r2SCAN+rVV10 run on orthorhombic nickel germanide finished: density of states within about 0.2 eV of the Fermi energy = 0.305 states/eV per atom
DFT (PBE) run on NaNbO3 (Pm-3m) finished: unit cell dimension a = 3.974 Å, calculated density = 4.337 g/cm3, average distance from each atom to its closest neighbor = 2.151 Å, average nearest-neighbor distance around Nb (CN = 6) = 1.987 Å [expt.: a = 3.942 Å (cubic perovskite); NaNbO3 (orthorhombic, Pbcm): density = 4.55 g/cm³]
PET-MAD-S 1.6 (machine-learned potential) run on (0001) TaGeSi surface (P3212), thickness t = 13.4 Å finished: E_surf = 1.97 J/m²
DFT (r2SCAN) run on AlGaAsSb (Cm), mercury replacing gallium (next to 2 As and 2 Sb), site fraction 1/8 (remark: doubtful: it includes the strain energy of another functional's geometry) finished: energy of substitution = 1.10 eV
PBEsol+D3 run on monoclinic KO3Cl (P21/m), neutral chlorine monovacancy, calculated in a cell of 40 atoms finished: net spin magnetisation per cell = 1 μB, highest spin moment of any atom = 0.379 μB
PBE+D3(BJ) run on MoWS2Se2 (Pm), sheet, 1-layer finished: E_form = -0.69 eV/atom
DFT (PBEsol) run on Ga4N3As (Amm2) finished: unit cell dimension a = 3.350 Å, lattice parameter b = 6.865 Å, lattice parameter c = 9.678 Å, calculated density = 5.907 g/cm3, average distance from each atom to its closest neighbor = 2.024 Å, average nearest-neighbor distance around N (CN = 4) = 2.024 Å
PBE+D3(BJ) run on VMo3S8 (P-6m2), bromine replacing sulfur (site 2 of 4), 4.17% Br doping (remark: doubtful) finished: density of states within about 0.4 eV of the Fermi energy = 0.166 states/eV per atom